bare (111)-oriented aluminum surface, ordered monolayer of the thiol C12H23F3S (R-SH → RS* + ½ H2, R = 12,12,12-trifluorododecyl), 4.84 × 10¹⁴ molecules/cm², 1 per cell by rev-vdW-DF2 => number of gauche bonds in the tails 0 per cell, mean number of bonds to the surface 2 per molecule, mean bond length from the molecule's S to the surface's Al 2.45 Å